Computed values

Q: What does LAK on r2SCAN geometries give for an In atom (bonded to 5 O at 2.07 to 2.24 Å) in a-In-Zn-O (cation ratio In:Zn = 5:1) (quenched structure 4, no defects) (remark: such values missed their lab check, which had only other elements; a learned potential made the glass)?
A: The quadrupole coupling C_Q of ¹¹⁵In is -207 MHz.

Q: What does DFT (r2SCAN) give for an In atom (bonded to 5 O; 3.58 Å from the defect) at an O vacancy holding one H (charge +1; as H on metal; the missing O was bonded to 3 In; nearest metals In at 2.0 Å, In at 2.3 Å, In at 3.4 Å, In at 3.6 Å and In at 3.8 Å) in a-In-Zn-O (cation ratio In:Zn = 2:1) (remark: such values missed their lab check, which had only other elements; a learned potential made the glass)?
A: The quadrupole coupling C_Q of ¹¹⁵In is -164 MHz and the field-gradient asymmetry η is 0.44.